{"formula": "Ti2RhPtCu2Al2", "sg": "P-4m2", "case": "neutral point defect V_Cu (site 1 of 2), 32-atom cell", "xc": "r2SCAN+SOC", "density of states within about 0.4 eV of the Fermi level [states/eV per atom]": 0.564}